Calculations on Cd₂SnSiAsSb₃ in P1 with DFT-HSE06 yield an average volume per atom of 30.8 Å^3/atom.

With DFT-r2SCAN, we obtain for FrRb₂I₃ in P3̄m1 an average volume per atom of 54.4 Å^3/atom.

Calculations on MoNi5 in Cmmm with vdW-DF-C09 yield a calculated band gap of 0.00 eV.

Calculations on MgGa₂Si₂ in I4/mmm with DFT-PBEsol yield an average volume per atom of 18.4 Å^3/atom.

With SG4, we obtain for Sr₆In₂GaSi₃ in C2 an average volume per atom of 30.3 Å^3/atom.

Calculations on K2PbCl6 in P-3m1 with DFT-HSE06 yield a calculated E_g (direct) of 2.643 eV.

With rVV10, we obtain for D022 vanadium trialuminide (+2.25% shear, axes [100] and [001]) a density of states N(E) averaged over approximately E_F ± 0.2 eV of 0.252 states/eV per atom, a ⟨v_F⟩ of 1.980 10⁵ m/s, a strain energy of 2.467 meV/atom and a shear stress τ of 2.387 GPa.

With DFT-PBEsol, we obtain for Al₃PAsSb in P3m1 a B_0 of 68 GPa.

Calculations on Y₂Ti₂GeSi in P4mm with PET-OMat-S (machine-learned potential) yield a G_H of 46.45 GPa, a VRH-averaged elastic modulus E of 117.4 GPa, a C11 of 133.1 GPa, a C12 of 78.72 GPa, a C13 of 47.10 GPa and a C33 of 137.4 GPa.

Calculations on Hf₂TeSeS₈ in P1̄ with optB88-vdW (remark: doubtful: it includes the strain energy of another functional's geometry) yield a ΔH_f of -0.85 eV per atom.

With DFT-PBEsol, we obtain for SrCoSi₆ in P4/mmm (remark: without LO-TO splitting) a highest-frequency Γ mode without LO–TO splitting of 456 cm-1.

Calculations on In4GaAsSb4 in Imm2 (at 3 GPa) with DFT-r2SCAN yield a lowest zone-center optical phonon frequency (negative if imaginary) of 30.11 cm-1.